| compound | symmetry | theory | atomic volume [Å³/atom] |
|---|---|---|---|
| Ni-Au compound NiAu3 | I4/mmm | PET-OMat-S (machine-learned potential) | 16.2 |